Calculated properties

[rVV10] Fe2Ga2S5 (space group P63/mmc), ultrathin sheet, 2-layer (remark: not the ground state): work function = 4.60 eV